formula	space group	functional	result
Fe(SeO$_4$)Cl	P4/nmm	r2SCAN+U shifted to the HSE06 gap	n$_o$(589 nm) 1.99; real part of the refractive index for E ∥ c at 589 nm 2.24
Ba$_3$BiP	Pnma	r2SCAN+rVV10 shifted to the HSE06 gap	n$_a$(589 nm) 4.09; index of refraction along b at a wavelength of 589 nm 3.91; real part of the refractive index for E ∥ c at 589 nm 3.79